First-principles data

| formula | symmetry | system | method | result |
|---|---|---|---|---|
| IrPd2Zn5 | I4/mmm | (100) surface, 9.7 Å film | BLYP | work function 4.0 eV |
| CsCl-type FK | - | (110) slab, film 9.0 angstroms in thickness | PET-MAD-S 1.6 (machine-learned potential) | surface energy 0.4 J/m² |
| IrLa2Pd | Fm-3m | (110) slab, film 5.0 angstroms in thickness | SOGGA | density of states within about 0.2 eV of the Fermi level 0.598 states/eV per atom |
| Co2Ga3Ni | P4/mmm | Ir replacing Co, 1 in every 8 substituted | PBEsol | substitution energy 0.0 eV |